Simulation summary

bixbyite indium(III) oxide [Ia$\bar{3}$], N$_{\mathrm{i}}$ center, charge 0, spin 1/2, about C1 symmetry, nucleus: In with 6 O at 2.07 to 2.30 Å, 2.99 Å from the atom with the most spin
functional: r²SCAN on HSE06 geometries
quadrupole coupling eQVzz/h of ¹¹⁵In: 176 MHz
net spin on the atom (in its Voronoi cell): -0.001 electrons